Calculated properties

formula	space group	case	functional	calculated lowest direct bandgap [eV]
SrB2Se4	Cccm	-	HSE	2.646
Br4RaSr	R-3m	+3% isotropic strain within the (0001) plane	M08-SO	6.587